Simulation summary

Compound	Symmetry	Case	Theory	Remark	Highest phonon wavenumber at q = 0 (without LO–TO splitting) [1/cm]
SnSi4C5	Imm2	+0.5% biaxial strain in the (001) plane	GGA-PBEsol	without LO-TO splitting	855